We ran harmonic transition-state theory on r²SCAN+rVV10//rev-vdW-DF2 on the reaction Ru(MeCp)2* + H* → Ru(MeCp)* + MeCpH* on Ru(0001) precovered with 10.1 H per nm² (1.59 nm² cell, MeCpH: 1-methylcyclopentadiene) (remark: the same calculation in rev-vdW-DF2 missed its lab check on clean surfaces' barriers; the search may have missed a lower arrangement of the layer; the path may rise further; only an estimate, as no saddle converged; may be too fast, as any rise to the separated fragments isn't counted) and found that its 200 °C forward rate constant per site at unit coverages, log10(k/s⁻¹) is 0.4, its 300 °C forward rate constant per site at unit coverages, log10(k/s⁻¹) is 2.5 and its 400 °C forward rate constant per site at unit coverages, log10(k/s⁻¹) is 4.0.
We ran harmonic transition-state theory on RPBE//rev-vdW-DF2 on Ir(CH2CHCHCH2)(ad) + O(ad) → Ir(ad) + CH2CHCH(CH2)O(ad) on Ir(100) (remark: the saddle is only one stage's, and another may be higher; DFT didn't follow the whole path) and found that its 200 °C forward rate constant per site at unit coverages, log10(k/s⁻¹) is -8.4, its 300 °C forward rate constant per site at unit coverages, log10(k/s⁻¹) is -4.8, its 400 °C forward rate constant per site at unit coverages, log10(k/s⁻¹) is -2.3 and its log10(k_rev/s⁻¹) at 300 °C, per site at unit coverages is 3.2.
When CH3CH(CH3)OH(ads) → CH3CH(CH2)OH(ads) + H(ads) on MeCp-covered Rh(111) (1.9 MeCp/nm²) (A = 1.57 nm²) is calculated with harmonic transition-state theory on optB88-vdW//rev-vdW-DF2 (remark: the same calculation in rev-vdW-DF2 missed its lab check on clean surfaces' barriers; may be too fast, as any rise to the separated fragments isn't counted), the lg(k_fwd/s⁻¹) at 200 °C is 4.8, the lg(k_fwd/s⁻¹) at 300 °C is 6.1 and the lg(k_fwd/s⁻¹) at 400 °C is 7.0.